DFT-r2SCAN gives zeta-V2O5 (C2/m) a lattice vibrational entropy at 50 K of 7.0 J/(mol K). r²SCAN with spin–orbit coupling gives yttrium iron silver carbide (Y2FeAgC) (P4/mmm) a m_orb(Ag) for M ∥ c of -0.003 μ_B and a Fe orbital magnetic moment (spin quantization axis along a) of 0.028 μ_B. DFT-r2SCAN predicts that CaLaCr2O6 (Pmn21) has a paramagnetic Curie–Weiss temperature of -117 K. DFT-r2SCAN gives Mg2MnTcN4 (P2) a formation energy per atom of -0.70 eV/atom. r²SCAN+rVV10 gives strontium platinum antimonide (SrPtSb) (P-6m2) a light transmittance τv of a 10 nm layer of 49 %. r²SCAN+rVV10 predicts that the Ba-Mg-Ir compound Ba2MgIr (R3m) has an average volume per atom of 38.2 Å³ per atom. r²SCAN+rVV10 shifted to the HSE06 gap gives rubidium gold bromide (Rb2AuBr5) (I4mm) an index of refraction at 589 nm of 1.53. r²SCAN with spin–orbit coupling gives the Y-Fe-Ir compound YFeIr (Imma) a magnetocrystalline anisotropy constant of 2.33 MJ/m³, a MAE of 0.76 meV per magnetic atom, a magnetocrystalline anisotropy field μ₀H_A of 9.7 T, a κ (magnetic hardness) of 2.83 and a theoretical maximum energy product of 73 kJ/m³. DFT-r2SCAN predicts that La2NiAu (P21/m) has a magnitude of the Au quadrupole coupling constant of 322 MHz and a highest NQR transition frequency for Au of 167 MHz. DFT-r2SCAN gives strontium tantalum oxide (Sr6TaO8) (Fm-3m) an average volume per atom of 17.6 Å³ per atom. DFT-r2SCAN predicts that SD-Li2NO2P (remark: signs depend on the cell's orientation) has a second-order NLO tensor element d33 of 0.38 pm/V. r²SCAN with HSE06 band edges predicts that an O-on-F substitution in potassium yttrium fluoride (KY3F10) (Fm-3m) (crystallographic site 32f, atomic coordinates (0.39, 0.39, 0.39)) has a (3+/2+) defect level above the top of the valence band of 0.42 eV. DFT-r2SCAN predicts that Cu2GeS2Se2Zn (Fmm2) has an rms displacement of Ge along the a axis at 298 K of 0.089 Å, a r.m.s. amplitude of vibration of germanium parallel to the b axis at 298 K of 0.087 Å, an rms thermal displacement of Ge atoms parallel to c at 298 K of 0.085 Å, an rms displacement of Se along the a axis at 298 K of 0.100 Å, a r.m.s. amplitude of vibration of selenium parallel to the b axis at 298 K of 0.090 Å and an rms thermal displacement of Se atoms parallel to c at 298 K of 0.090 Å. r²SCAN with spin–orbit coupling gives the Fe-Ni-Rh compound Fe5NiRh2 (I4/mmm) a m_orb(Rh) for M ∥ c of 0.062 μ_B and a Rh orbital magnetic moment (spin quantization axis along a) of 0.063 μ_B. DFT-r2SCAN gives AuGeP3Si (Cm) a Si-site field-gradient asymmetry parameter of 0.04. DFT-r2SCAN gives radium platinum americium oxide (Ra2PtAmO6) (Fm-3m) a magnetic moment per atom of 0.50 μB/atom. HSE06 with spin–orbit coupling predicts that holes in Ba5Bi2O10 (Cc) (remark: The holes are so heavy that they may hop rather than move in bands, which the calculation assumes) has a peak τ-scaled power factor σS²/τ at 300 K of 2.5 ×10¹⁰ W/(m K² s), a peak τ-scaled power factor σS²/τ at 600 K of 3.8 ×10¹⁰ W/(m K² s) and a peak τ-scaled power factor σS²/τ at 900 K of 3.6 ×10¹⁰ W/(m K² s). DFT-r2SCAN gives the Ba-Mg-In compound Ba8MgIn2 (C2/m) a magnitude of the In quadrupole coupling constant of 122 MHz and a highest NQR transition frequency for In of 19.7 MHz. r²SCAN with spin–orbit coupling gives H10MnN4O8S2 (P-1) a magnetocrystalline anisotropy constant of 0.021 MJ/m³ and a MAE of 0.028 meV per magnetic atom. r²SCAN+rVV10 with HSE06 band edges gives a Gd-on-Sr substitution in AlGePSr2 (P21/m) (at (0.23, 0.25, 0.96) on a 2e lattice site) (remark: further charges may be stable; 4f levels left out) a (+/0) defect level above the top of the valence band of 0.67 eV and a donor ionization energy (+/0) of 0.02 eV. DFT-r2SCAN predicts that the Cr-Co-Pt compound CrCo2Pt9 (P4/mmm) has a number of 3d electrons per chromium atom in filled states of 4.9, an occupied Cr 3d band centre relative to EF of -2.05 eV, a number of 3d electrons per cobalt atom in filled states of 7.5, an occupied Co 3d band centre relative to EF of -2.78 eV, a number of 5d electrons per platinum atom in filled states of 8.9 and an occupied Pt 5d band centre relative to EF of -3.64 eV. DFT-r2SCAN gives the Pd-Au-Sn compound PdAu2Sn3 (R-3c) a principal EFG component Vzz at the Au site of -15.3 ×10²¹ V/m² and an Au-site field-gradient asymmetry parameter of 0.00. r²SCAN with HSE06 band edges gives a Sn-on-Ba antisite defect in Ruddlesden–Popper Ba3O7Sn2 (Wyckoff position 4e (0, 0, 0.19), at the chemical potential limit most favorable to the defect) (remark: further charges may be stable) a formation energy (charge +1, Fermi level at VBM) of 0.28 eV. r²SCAN with spin–orbit coupling predicts that the Co-Ni-Zn compound Co2Ni4Zn (C2/m) has a magnetocrystalline anisotropy constant of 0.76 MJ/m³, a MAE of 0.060 meV per magnetic atom, a magnetocrystalline anisotropy field μ₀H_A of 2.1 T, a κ (magnetic hardness) of 1.09 and a theoretical maximum energy product of 160 kJ/m³.